According to DFT (r2SCAN), a Zn atom (bonded to 5 O; to 4 O without the defect; 2.87 Å from the defect) at interstitial H (charge +1; as a hydroxyl; nearest metals Zn at 2.4 Å, In at 2.5 Å, Zn at 2.6 Å, In at 2.7 Å and Zn at 2.7 Å) in amorphous In-Zn mixed oxide with a molar In-to-Zn ratio of 1:1 (remark: such values missed their lab check; a learned potential made the glass; includes a lasting rearrangement of the glass) has a quadrupole coupling C_Q of ⁶⁷Zn of -9.0 MHz and a field-gradient asymmetry η of 0.57.
At the HSE06 on r²SCAN geometries level, a Zn atom (bonded to 4 O at 1.91 to 2.10 Å) in amorphous phase of In-Ga-Zn-O with 5:1:6 cation stoichiometry (quenched, defect-free, sample ID 1) (remark: such values missed their lab check; a learned potential made the glass) shows a quadrupole coupling C_Q of ⁶⁷Zn of 23.0 MHz.
According to HSE06 on r²SCAN geometries, a Zn atom (bonded to 4 O; 3.45 Å from the defect) at interstitial H (charge -1; as a hydroxyl; nearest metals Zn at 2.2 Å, In at 2.5 Å, In at 2.7 Å, Ga at 3.3 Å and Ga at 3.3 Å) in amorphous phase of In-Ga-Zn-O with 3:1:2 cation stoichiometry (remark: such values missed their lab check; a learned potential made the glass; the structure isn't a minimum in HSE06; it may ionize in a larger cell; metals trap two of the electrons, and in HSE06 such forms are almost never as stable as charge +1; includes a lasting rearrangement of the glass; the sign means little, as η is near 1) has a quadrupole coupling C_Q of ⁶⁷Zn of 23.7 MHz.
According to HSE06 on r²SCAN geometries, a Zn atom (bonded to 4 O; 3.55 Å from the defect) at interstitial H (charge -1; as H on metal; nearest metals Ga at 1.6 Å, Zn at 1.8 Å, Ga at 3.0 Å, Zn at 3.2 Å and Ga at 3.3 Å) in underdense amorphous InGaZnO4 of density 5.24 g/cm³ (remark: such values missed their lab check; a learned potential made the glass; usually not the lowest form at this charge) has a quadrupole coupling C_Q of ⁶⁷Zn of -27.1 MHz.
According to LAK on r²SCAN geometries, a Zn atom (bonded to 4 O; to 5 O without the defect; 3.42 Å from the defect) at interstitial H (charge -1; as a hydroxyl; nearest metals Zn at 2.5 Å, In at 2.8 Å, In at 2.8 Å, Ga at 3.0 Å and Ga at 3.1 Å) in amorphous phase of In-Ga-Zn-O with 4:1:1 cation stoichiometry (remark: such values missed their lab check; a learned potential made the glass; it may ionize in a larger cell; metals trap two of the electrons, and in HSE06 such forms are almost never as stable as charge +1) has a quadrupole coupling C_Q of ⁶⁷Zn of -28.0 MHz.
At the r²SCAN with semicore states level, a Zn atom (bonded to 5 O at 1.96 to 2.29 Å) in amorphous In-Ga-Zn oxide (In:Ga:Zn = 2:1:2) (defect-free, quenched sample 1) (remark: such values missed their lab check; a learned potential made the glass) shows a quadrupole coupling C_Q of ⁶⁷Zn of -25.3 MHz.
At the DFT (r2SCAN) level, a Zn atom (bonded to 3 O; to 4 O without the defect; 1.88 Å from the defect) at an O vacancy (charge 0; the missing O was bonded to 1 In and 3 Zn; nearest metals Zn at 1.7 Å, Zn at 1.9 Å, In at 2.2 Å, Zn at 2.4 Å and Zn at 3.1 Å) in amorphous In-Zn mixed oxide with a molar In-to-Zn ratio of 1:3 (remark: such values missed their lab check; a learned potential made the glass; it may ionize in a larger cell) shows a quadrupole coupling C_Q of ⁶⁷Zn of 12.4 MHz and a field-gradient asymmetry η of 0.13.
At the DFT (r2SCAN) level, a Zn atom (bonded to 4 O; 3.99 Å from the defect) at interstitial H (charge +1; as a hydroxyl; nearest metals Zn at 2.4 Å, Zn at 2.4 Å, Zn at 2.4 Å, Zn at 2.5 Å and Zn at 2.5 Å) in amorphous In-Zn mixed oxide with a molar In-to-Zn ratio of 1:5 (remark: such values missed their lab check; a learned potential made the glass) shows a quadrupole coupling C_Q of ⁶⁷Zn of -16.3 MHz and a field-gradient asymmetry η of 0.41.
According to DFT (r2SCAN), a Zn atom (bonded to 4 O; 3.92 Å from the defect) at an O vacancy (charge +2; the missing O was bonded to 4 Zn; nearest metals Zn at 2.1 Å, Zn at 2.3 Å, Zn at 2.3 Å, Zn at 2.4 Å and Zn at 2.9 Å) in amorphous Ga-Zn mixed oxide with a molar Ga-to-Zn ratio of 1:5 (remark: such values missed their lab check; a learned potential made the glass; the sign means little, as η is near 1) has a quadrupole coupling C_Q of ⁶⁷Zn of 15.0 MHz and a field-gradient asymmetry η of 0.94.
According to LAK on r²SCAN geometries, a Zn atom (bonded to 4 O; 2.55 Å from the defect) at interstitial H (charge +1; as a hydroxyl; nearest metals Zn at 2.2 Å, Zn at 2.4 Å, Ga at 2.4 Å, Zn at 2.5 Å and Zn at 2.5 Å) in amorphous phase of In-Ga-Zn-O with 1:3:2 cation stoichiometry (remark: such values missed their lab check; a learned potential made the glass) has a quadrupole coupling C_Q of ⁶⁷Zn of 34.8 MHz.
According to LAK on r²SCAN geometries, a Zn atom (bonded to 5 O; 3.70 Å from the defect) at an O vacancy holding one H (charge -1; as H on metal; the missing O was bonded to 1 Ga and 3 Zn; nearest metals Ga at 1.5 Å, Zn at 1.7 Å, Zn at 1.8 Å, Zn at 2.0 Å and Ga at 3.3 Å) in amorphous Ga-Zn mixed oxide with a molar Ga-to-Zn ratio of 1:1 (remark: such values missed their lab check; a learned potential made the glass; metals trap two of the electrons, and in HSE06 such forms are almost never as stable as charge +1) has a quadrupole coupling C_Q of ⁶⁷Zn of -18.5 MHz.
At the HSE06 on r²SCAN geometries level, a Zn atom (bonded to 4 O at 1.91 to 2.11 Å) in amorphous phase of In-Ga-Zn-O with 1:1:2 cation stoichiometry (quenched, defect-free, sample ID 6) (remark: such values missed their lab check; a learned potential made the glass) shows a quadrupole coupling C_Q of ⁶⁷Zn of 24.4 MHz.
According to HSE06 on r²SCAN geometries, a Zn atom (bonded to 4 O at 1.91 to 2.14 Å) in amorphous In-Ga-Zn oxide (In:Ga:Zn = 2:1:1) (defect-free, quenched sample 4) (remark: such values missed their lab check; a learned potential made the glass) has a quadrupole coupling C_Q of ⁶⁷Zn of -25.2 MHz.
At the HSE06 on r²SCAN geometries level, a Zn atom (bonded to 4 O; 3.45 Å from the defect) at an O vacancy (charge 0; the missing O was bonded to 2 In and 2 Zn; nearest metals In at 1.8 Å, In at 2.2 Å, Zn at 2.4 Å, Zn at 3.0 Å and Zn at 3.4 Å) in amorphous phase of In-Ga-Zn-O with 1:1:4 cation stoichiometry (remark: such values missed their lab check; a learned potential made the glass; it may ionize in a larger cell) shows a quadrupole coupling C_Q of ⁶⁷Zn of 9.9 MHz.
According to LAK on r²SCAN geometries, a Zn atom (bonded to 5 O at 1.92 to 2.49 Å) in amorphous phase of In-Ga-Zn-O with 1:3:6 cation stoichiometry (quenched, defect-free, sample ID 2) (remark: such values missed their lab check; a learned potential made the glass) has a quadrupole coupling C_Q of ⁶⁷Zn of 20.5 MHz.
At the LAK on r²SCAN geometries level, a Zn atom (bonded to 4 O; 3.54 Å from the defect) at an O vacancy holding two H (charge +2; as one H on metal and a hydroxyl; the missing O was bonded to 2 In and 2 Zn; nearest metals Zn at 1.9 Å, In at 2.0 Å, In at 2.3 Å, Zn at 3.0 Å and Zn at 3.5 Å) in amorphous In-Zn mixed oxide with a molar In-to-Zn ratio of 1:2 (remark: such values missed their lab check; a learned potential made the glass) shows a quadrupole coupling C_Q of ⁶⁷Zn of -12.6 MHz.